an N dangling bond (backed by three Ga) with added H near the interface of SiO2 on the polar faces of Al0.25Ga0.75N (d = 1.1 Å into Al0.25Ga0.75N, interface 2: N-polar Al0.25Ga0.75N(000-1)/SiO2) was studied in r2SCAN (remark: one site in one model; a lower structure may be missing; not checked against measurements), where its passivation energy referenced to molecular H2 (negative = exothermic, EF at mid-gap of Al0.25Ga0.75N) equals -2.23 eV.
Within transition-state theory on rev-vdW-DF2//r²SCAN+rVV10, the reaction RuO4 → RuO4* (between the inhibitors) at a full inhibitor layer of ethanethiol (bound by EtSH → C2H5S* + ½ H2; 6.3 per nm²) on bare Ru(0001) surface (1.57 nm² slab cell, gas phase at 10 Pa) (remark: not checked against measurements; each molecule is taken to wait as the bound ion; from a constrained structure, not a true saddle; the adsorbed precursor is ionized, so this holds only at about one per cell; the inhibitors move aside, over an unknown barrier; the top may be a constrained point on the way into the layer; with estimated vibrations) is found to have a base-10 logarithm of the per-site net rate in s⁻¹ at 150 °C, assuming no competing reactions of -1.1, a base-10 logarithm of the per-site net rate in s⁻¹ at 250 °C, assuming no competing reactions of -0.7 and a base-10 logarithm of the per-site net rate in s⁻¹ at 350 °C, assuming no competing reactions of -0.5.
Within rev-vdW-DF2, boron interstitial in the subsurface region of tetragonal MoSi2(112) (Si-terminated) (1.2 B atoms/nm², lowest-energy site 2.15–4.3 Å below the surface) (remark: this method missed its lab check on pure metals) is found to have a B absorption energy E_abs referenced to gas-phase BH3 − 3/2 H2 (negative values are exothermic) of -0.34 eV and an energy relative to adsorbed B of -0.47 eV.
Within RPBE, pseudomorphic Rh/Mo(100) (remark: the same calculation in r2SCAN+rVV10 missed its lab check on wetting; a stack has a lower form in a 2×2 cell) is found to have a formation energy per atom of monolayer 2 relative to the unstrained bulk metal of 0.35 eV and a formation energy per atom of monolayer 3 relative to the unstrained bulk metal of 0.30 eV.
Within HSE06-D3//r²SCAN+rVV10, Si2Cl6 on Si(100)-(2×1) with each dimer atom capped by a single H (0.85 intact molecules per nm²) (remark: not checked against measurements) is found to have an adsorption energy E_ads (negative = exothermic) of -0.70 eV.
Within ωB97M-V/C-PCM//B3LYP-D4 with no outer waters, the aqueous equilibrium [MoO(O2)2(OH)]⁻ + H2O2 ⇌ [MoO(HO2)(O2)2(H2O)]⁻ (ligand, in any protonation state: peroxide) (remark: not checked against measurements, and ωB97M-V/SMD's mean absolute error on binding constants is 8.1 log units) is found to have a logarithmic equilibrium constant log K at 25 °C of -0.2.
Within HSE06 on r²SCAN geometries, an O atom (bonded to 1 Ga and 3 Zn at 1.88 to 2.05 Å) in amorphous Ga-Zn oxide (Ga:Zn = 1:2) (defect-free, quenched sample 2) (remark: such values missed their lab check; a learned potential made the glass; the sign means little, as η is near 1) is found to have an oxygen-17 quadrupolar coupling C_Q of -2.33 MHz.
Within rev-vdW-DF2, solid Sc(hfac)3 (molecular crystal, SG P-3, 6 f.u./primitive cell, hypothetical packing modeled on the Mo analog) (remark: this method missed its lab check on differences between like compounds; probably too high, as the crystal has no thermal expansion or disorder; a very soft mode may overstate the entropy and pressure) is found to have a ΔS_sub(298 K, 1 bar) of 336 J/(mol K).
Within rev-vdW-DF2//r²SCAN+rVV10, InMe3 adsorbed on amorphous Al2O3 with 7.2 OH per nm² (0.90 intact molecules per nm²) (remark: not checked against measurements; one small patch, and a learned potential made the glass; the surface is metastable, as it has a lower form; at best metastable, as a reacted form is lower in r2SCAN+rVV10; a bond of the surface opens) is found to have an adsorption energy E_ads (negative = exothermic) of -1.03 eV.
Within scalar-relativistic r²SCAN, the isolated neutral Zn–Y diatomic system (lowest state found, referenced to the free atoms) (remark: not checked against measurements) is found to have a pair interaction energy at an interatomic distance of 2 Å of 2.492 eV, a pair interaction energy at an interatomic distance of 2.2 Å of 0.919 eV, a pair interaction energy at an interatomic distance of 2.4 Å of 0.165 eV, a pair interaction energy at an interatomic distance of 2.6 Å of -0.134 eV and a pair interaction energy at an interatomic distance of 2.8 Å of -0.269 eV.
Bis(ethylbenzene)molybdenum adsorbed on a full inhibitor layer of butanal (bound by butanal → C4H7O* + ½ H2; 5.6 per nm²) on bare TiN(100) (1.78 nm² cell) was studied in optB88-vdW//r²SCAN+rVV10 (remark: not checked against measurements; its electronic state is in doubt), where its adsorption energy for molecular (undissociated) adsorption, negative if favourable equals -0.94 eV.
Within transition-state theory with Eckart tunneling on ωB97M-V//ωB97X-D3(BJ), the reaction of SiCl(CH3)3 with Si2H6 to form CH3Si(CH3)2SiH3 and SiH3Cl in the gas phase (remark: not checked against measurements) is found to have a log10 of the per-collision reaction probability at 100 °C in the high-pressure limit of -42.5, a log10 of the per-collision reaction probability at 200 °C in the high-pressure limit of -34.7, a log10 of the per-collision reaction probability at 300 °C in the high-pressure limit of -29.6 and a log10 of the per-collision reaction probability at 400 °C in the high-pressure limit of -26.0.
Within scalar-relativistic Hartree-Fock, the isolated neutral S–Zr diatomic system (spin treatment: unrestricted, state: lowest found) (remark: unlike r2SCAN's) is found to have a net number of unpaired electrons at 1.2 Å of 4, a net number of unpaired electrons at 1.5 Å of 0.00 and a net number of unpaired electrons at 1.6 Å of 0.00.
The reaction OH* + iPrOH → OiPr* + H2O (iPrOH = isopropanol) on a-HfO2 (6.7 OH/nm²) (1.19 nm² slab cell, gas phase at 10 Pa) was studied in transition-state theory on ωB97M-V//r²SCAN+rVV10 (remark: not checked against measurements; one patch of a glass that a learned potential made), where its Arrhenius activation energy for product desorption into the gas phase at 250 °C equals 0.91 eV and its log10 of the desorption rate constant of the gaseous product in s⁻¹ at 250 °C equals 7.4.
Within r²SCAN+rVV10, perovskite CaTiO3 with 6 La for Ca and 6 Al for Ti in 8 formula units (one quasi-random cell, stress-free, space group Amm2) (remark: not checked against measurements) is found to have an oxygen character of the valence-band-edge states of 0.95, a titanium character of the conduction-band-edge states of 0.81 and an oxygen character of the conduction-band-edge states of 0.15.
Within a mean-field microkinetic model on r²SCAN+rVV10//rev-vdW-DF2 (worse than guessing on published processes), thermal ALD of iridium on Ir(111) from (methylcyclopentadienyl)(1,3-cyclohexadiene)iridium with consecutive NH3 and H2 pulses (doses: 10 Pa for 2 s then 100 Pa for 10 s then 100 Pa for 10 s, with 5 s purges, chd: 1,3-cyclohexadiene) (remark: this model missed its lab check; the model has no sink for the precursor's carbon, so any that stays limits growth; no growth of Ir, with solid C favoured; that may be false, as this functional puts deposition too far uphill; not yet steady) is found to have a net growth per cycle (GPC) of Ir at 100 °C of 0.00 atoms/nm².
the second transition state in the aqueous cleavage of the Si-Si bond of Si(OH)3-SiH3 (a cluster model of silicon) by HF2⁻ (4 further explicit waters, etchant at 1 mol/L, associative path; at this point: Si-Si breaks and 3 H transfers) was studied in ωB97M-V/SMD//B3LYP-D4, where its bond order (Wiberg) of the Si–Si linkage to the departing fragment equals 0.13, its IAO-derived charge of the silicon center equals 1.96 e and its IAO-derived partial atomic charge on the Si being displaced equals -0.31 e.
the gas-phase reaction BF3 → BF2 + F was studied in a collision-limit estimate on PBE0-D3(BJ) with Lindemann falloff (remark: not checked against measurements), where its log10 of the upper limit to the rate constant in s⁻¹ at 300 °C in 100 Pa of N2 equals -49.1.
A C atom (bonded to H and C, and to Si and Co of the surface; one of 2 alike) of intact adsorbed C2H2 on adsorbate-free CoSi2(111) cut to expose an intact Si-Co-Si sandwich layer (adsorption density 0.91 nm⁻²) was studied in r²SCAN ΔSCF on r²SCAN+rVV10 geometries (remark: not checked against measurements), where its ΔBE(C 1s) vs. C bonded to H and C in C2H2(g), adsorbate-free work function added equals -2.74 eV, its initial-state part of the C 1s shift (relative to C bonded to H and C in gaseous C2H2, after adding the adsorbate-free surface's work function) equals 1.47 eV and its final-state (screening) part of the C 1s shift (relative to C bonded to H and C in gaseous C2H2, after adding the adsorbate-free surface's work function) equals -4.21 eV.
the gas-phase fragmentation of the rearranged MnO3Cl⁺ cation to O⁺ and neutral MnO2Cl was studied in ωB97M-V//ωB97X-D3(BJ) (remark: not checked against measurements; unsure, as CCSD(T) disagrees; the double hybrid and the other functionals disagree; spin-contaminated; a ground state's spin is unsure), where its reaction energy for dissociation at 0 K equals 5.81 eV.
Within transition-state theory on r²SCAN+rVV10, tricarbonyl(trimethylenemethane)ruthenium adsorbed on a full inhibitor layer of (dimethylamino)trimethylsilane (bound by SiMe3(NMe2) + H* → SiC3H9* + C2H7N; 3.0 per nm²), less one molecule per cell, on m-ZrO2(-111) hydroxylated with 4.5 bridging OH nm⁻² (1.33 nm² slab cell, gas phase at 10 Pa) (remark: not checked against measurements; with estimated vibrations) is found to have a log10 θeq of the intact molecule at 250 °C, neglecting reactions of -5.6.
Within DLPNO-CCSD(T)/CBS//B3LYP-D4 plus ωB97M-V/SMD solvation, the aqueous reaction SiF3(N(SiH3)2) + H3PO4 → SiF3(OP(O)(OH)2) + SiH3(NHSiH3) (1 M in pure H2O, no dissociation, no explicit solvent waters) (remark: checked against only a few measurements) is found to have a reaction Gibbs energy ΔrG at 25 °C of -16.5 kJ/mol.
SiCl2SiCl3(ads) → SiCl3(ads) + SiCl2(ads) on mixed-terminated (Ni/Si) NiSi(111) was studied in rev-vdW-DF2 (remark: an earlier saddle may be higher), where its Si–Si separation in the transition state of the bond undergoing scission equals 3.25 Å, its modulus of the imaginary harmonic frequency of the transition structure on a rigid slab equals 57 cm^-1, its total net Bader charge of the adsorbed species in the TS geometry equals -0.51 e and its ΔE_ZPE‡ for the forward reaction equals -0.03 eV.
the gas-phase reaction InF2Cl → InFCl + F was studied in a collision-limit estimate on r²SCAN-D4//PBE0-D3(BJ) (remark: not checked against measurements), where its log10 of an upper bound on the high-pressure rate constant in s⁻¹ at 200 °C equals -29.7, its log10 of an upper bound on the high-pressure rate constant in s⁻¹ at 300 °C equals -21.5 and its log10 of an upper bound on the high-pressure rate constant in s⁻¹ at 400 °C equals -15.8.